DFT results

Crystal; Symmetry; Case; Functional; Remark; Result
ZrTi2S3H3Br3; Cm; -; rVV10; -; effective mass of electrons 1.40 m0
Fe2Ge; P63/mmc; -; hybrid DFT (HSE06); -; net spin moment 1.96 μB per atom
Bi1 Cd2 Li4 Mg2 Sb3; Fmm2, No. 42; -; DFT (r2SCAN); -; mean Sb–neighbor distance (8 nearest neighbors) 2.890 Å
SrMg2InSn; I4mm; -; PET-OMAD-S (machine-learned potential); without LO-TO splitting; top zone-centre optical mode 231 cm^-1
B4 C1 O4; I-4, No. 82; -; SevenNet-l3i5+D3(BJ) (machine-learned potential); without LO-TO splitting; top zone-centre optical mode 1093 cm^-1
Br6 Ga2 Pb1; R3, No. 146; -1.5% biaxial strain in the (0001) plane; DFT (LDA); -; calculated smallest valence-to-conduction band gap at the same k-point 2.346 eV
SeS2 (selenium disulfide); C2, No. 5; +0.5% uniaxial strain along [010]; HSE06+D3(BJ); -; calculated energy band gap 2.37 eV
SnBr2I2; C2/c; at 1.5 GPa; HSE06+D3(BJ); without LO-TO splitting; top zone-centre optical mode 273 cm^-1
O8 P2 Sn1 Sr1; P-3, No. 147; -; HISS+SOC; -; ΘD (elastic) 392.9 K
TiNbRu; I4mm; -; r²SCAN+SOC; -; calculated energy band gap 0.00 eV
Sc2PdAuAg2; Amm2; -; DFT (r2SCAN); -; "density of states within about 0.4 eV of the Fermi energy 0.444 states/eV per atom; maximum zone-centre vibrational frequency of the computational cell 242.6 cm^-1; enthalpy of mixing ΔH_mix from the I4mm end members ScAuAg and ScPdAg -2.791 meV/atom"
H1 Se1 Tl1; Pm, No. 6; on the lattice of CsHSe; PBE0; -; calculated energy band gap 2.15 eV
Fe5Rh; C2/m; -; hybrid DFT (HSE06); -; net spin moment 2.63 μB per atom
Al1 Cd1 Ga1 Na2 Se8 Zn3; P1, No. 1; -; hybrid DFT (HSE06); -; calculated energy band gap 2.49 eV
Bi1 C4 O6 Sb1; Cm, No. 8; -; r²SCAN+D3(BJ); -; heat of formation -0.91 eV atom⁻¹
As1 Ga6 N1 P4; P3m1, No. 156; -; hybrid DFT (HSE06); -; heat of formation -0.35 eV atom⁻¹
Al4BAs3Sb2; R3m; -; DFT (r2SCAN); -; lowest zone-centre optic mode frequency (negative when imaginary) 43.70 cm^-1
Au1 Ga2 La1 Zn1; I-4m2, No. 119; -; AM05; -; lowest zone-centre optic mode frequency (negative when imaginary) 50.62 cm^-1
SrO2 (strontium peroxide); Cmcm, No. 63; +0.75% uniaxial strain along [001]; HSEsol; -; calculated energy band gap 4.34 eV
Cd1 Ge1 Rb2 S4; I-4, No. 82; on the lattice of K2CdGeS4; DFT (r2SCAN); -; calculated smallest valence-to-conduction band gap at the same k-point 2.873 eV
Ca3 Se4 Sn1; P4/mmm, No. 123; -; hybrid DFT (HSE06); -; "lattice constant a 4.218 Å; cell parameter along the c axis 11.97 Å; calculated density 4.325 g/cm3; avg. NN distance rNN 2.978 Å; minimum first-shell coordination distance d_min of Se 2.969 Å; d_max from Se to its first coordination shell 3.018 Å"
Sc2O2S (scandium oxysulfide); P-3m1, No. 164; -; DFT (r2SCAN); -; "calculated density 3.783 g/cm3; avg. NN distance rNN 2.228 Å; lattice constant a 3.532 Å; cell parameter along the c axis 6.257 Å; average nearest-neighbor distance at the 18-coordinate S site 3.112 Å"
Ba2 O5 Tl2; Ima2, No. 46; +2.4% biaxial strain in the (001) plane; PET-MAD-S 1.6 (machine-learned potential); without LO-TO splitting; top zone-centre optical mode 604 cm^-1
Li2GeO3 (lithium metagermanate); Cc, No. 9; -; rigid-ion Morse (force field); -; bulk modulus 66 GPa